Formula, Symmetry, Theory, Wire grid's extinction ratio at 193 nm [dB], Wire grid's transmittance at 193 nm [%]
Mg3N2, Ia-3, "Meep, on r2SCAN with the gap of HSE06", 35.8, 27
tetragonal LaGaN2, No. 122, "Meep, on r2SCAN with the gap of HSE06", 29.1, 27